MgPd5 (space group R32), Au substituting for Pd (next to 2 Mg and 10 Pd), 1 in 20
functional: r²SCAN
substitution energy: -0.2 eV

RbBeI3 (space group C2/m, monoclinic), neutral Xe_i defect, 30-atom cell, from the pure elements
functional: r²SCAN
defect formation energy: 1.0 eV